DFT results

Calculations on a film of MoSi on a-HfO2 with DFT-r2SCAN (remark: a learned potential made the glass) yield a work function of the parted electrode of 4.418 eV and a unrelaxed work of separation of 1.597 J/m².
Calculations on a film of crystalline Ta3ZrC4 on a-HfO2, interfacial oxygen 4.5 nm⁻² with DFT-r2SCAN (remark: a learned potential made the glass) yield a work function of the parted electrode of 4.973 eV.
Calculations on a film of crystalline Hf3YC4 on a-ZrO2, interfacial oxygen 2 nm⁻² with DFT-r2SCAN (remark: a learned potential made the glass) yield a work function of the parted electrode of 4.415 eV and a unrelaxed work of separation of 4.154 J/m².
Calculations on crystalline Ta on amorphous HfO2 with 4.5 O/nm² between them with DFT-r2SCAN (remark: a learned potential made the glass) yield a work function of the parted electrode of 4.447 eV and a unrelaxed work of separation of 3.167 J/m².
With DFT-r2SCAN, we obtain for a film of largely disordered Zr3Cu on a-ZrO2, interfacial oxygen 2 nm⁻² (remark: a learned potential made the glass) a work function of the parted electrode of 3.658 eV and a unrelaxed work of separation of 4.319 J/m².
With DFT-r2SCAN, we obtain for a film of largely disordered MoTl on a-ZrO2, interfacial oxygen 4.5 nm⁻² (remark: a learned potential made the glass) a work function of the parted electrode of 4.486 eV.
Calculations on a film of CoTi on a-HfSiO4 with DFT-r2SCAN (remark: a learned potential made the glass) yield a work function of the parted electrode of 3.324 eV and a unrelaxed work of separation of 2.103 J/m².
With DFT-r2SCAN, we obtain for crystalline Zr3Lu on amorphous Al2O3 with 2 O/nm² between them (remark: a learned potential made the glass) a work function of the parted electrode of 3.395 eV and a unrelaxed work of separation of 4.252 J/m².